Computed values

Ti4Li2O9 in P-3c1 by DFT (r2SCAN) → maximum phonon frequency ω_max at the Gamma point (no NAC) 847 cm⁻¹, position of the strongest Raman peak between 120 and 400 cm⁻¹ 164 cm⁻¹, differential Raman cross-section per unit volume of the most intense peak between 120 and 400 cm⁻¹ 618.5 10⁻⁹ per cm and steradian, integrated intensity of the strongest Raman peak between 120 and 400 cm⁻¹ relative to the whole spectrum 24 %, combined scattering efficiency of all Raman peaks from 120 to 400 cm⁻¹ (longitudinal optical phonons omitted) 1674.2 10⁻⁹ per cm and steradian